DFT results

r2SCAN-D4/SMD//B3LYP-D4 with no outer waters and a literature proton hydration energy run on loss of H⁺ from [Co(OH)(H2O)5]⁺ to give [Co(OH)2(H2O)4] in water (remark: the same calculation in ωB97M-V/SMD missed its lab check; the method's mean absolute error on like measurements is 4.0 log units) finished: pKa value at 25 °C = 12.7
PBEsol at r2SCAN's lattice run on monoclinic HfO2 (space group P21/c, #14), Nb-for-Hf substitution neighboring the H interstitial (Nb_{Hf}–H_{i}), charge state +1, C1 symmetry finished: H–O bond length at the defect = 1.001 Å, H···O distance from the defect H atom to the nearest acceptor it points toward = 1.853 Å
ωB97X-D3(BJ) run on gaseous InEt2(hmds)⁺, doublet, cation of: (bis(trimethylsilyl)amido)diethylindium (INCA-1) finished: zero point energy (ZPE) = 9.799 eV
PBEsol (partly with r2SCAN force constants) + T-matrix and Boltzmann transport run on zinc-blende GaAs (space group F-43m), Ni on Ga's site, charge -1, 2 unpaired electrons, no free-carrier scattering (remark: the same calculation in r2SCAN missed its lab check on dopants that give free carriers; the defect's scattering is probably a little low; leaves out scattering by the defect's spin or reorientation; from a small supercell, whose images affect the defect strongly; sensitive to a small gap between the defect's levels) finished: phononic thermal conductivity at room temperature with 1 × 10¹⁷ defects per cubic centimeter = 35.8 W/(m·K), phononic thermal conductivity at room temperature with 1 × 10¹⁸ defects per cubic centimeter = 34.6 W/(m·K), κ_lat(300 K) at a defect concentration of 1×10¹⁹ cm⁻³ = 28.9 W/(m·K), lattice contribution to the thermal conductivity at room temperature with 1 × 10²⁰ defects per cm³ = 17.6 W/(m·K), phononic thermal conductivity at room temperature with 1 × 10²¹ defects per cubic centimetre = 7.48 W/(m·K)
r2SCAN ΔSCF on r2SCAN+rVV10 geometries run on surface-hydroxylated (0001) α-Al2O3 (areal density of bridging OH = 15.3 nm⁻²), F atom (bonded to Sn; one of 2 alike) of intact adsorbed SnF4, surface coverage 0.73 nm⁻² (remark: its lab check passed, but had no case like this; at best metastable, as a reacted form is lower; a bond of the surface opens) finished: F 1s core-level binding energy (CLBE, from the surface's pre-adsorption vacuum level, aligned to one measured peak) = 688.18 eV
r2SCAN-D4//ωB97X-D3(BJ) run on gas-phase ion-pair formation e⁻ + Si(nPr)(OMe)2 → Si(nPr)(OMe)⁺ + OCH3⁻ + e⁻ (remark: not checked against measurements) finished: reaction threshold energy from thermochemistry at 0 K = 9.40 eV
LAK on r2SCAN geometries run on amorphous indium gallium zinc oxide with an atomic ratio of In:Ga:Zn = 3:2:1, Ga atom (neighbours O at 1.84, 1.85, 1.89 and 1.97 Å; nearest metal In at 3.15 Å; 7.52 Å from the defect) at an O vacancy (charge +1; the missing O was bonded to 1 In, 1 Ga and 1 Zn; nearest metals Zn at 2.1 Å, In at 2.4 Å, Ga at 2.4 Å, Ga at 2.6 Å and Zn at 3.2 Å) (remark: not checked against measurements; a learned potential made the glass; the isotropic part lacks core polarization; this form is never the stable one in HSE06) finished: a_iso for ⁶⁹Ga = 61.1 MHz, ⁶⁹Ga hyperfine tensor principal component with the smallest absolute value = 57.3 MHz, intermediate-magnitude principal value of the ⁶⁹Ga hyperfine tensor = 57.6 MHz, ⁶⁹Ga hyperfine coupling A_zz (largest-magnitude principal value) = 68.4 MHz
r2SCAN meta-GGA run on CdS (space group F-43m, #216), extrinsic-type stacking fault on the (111) plane, image separation of 54 Å (remark: not checked against measurements; a shift away from the gap comes only from the repetition) finished: calculated band gap reduction = -0.002 eV, VBM shift relative to the perfect crystal = 0.007 eV, conduction band offset relative to the perfect crystal (positive upward) = 0.009 eV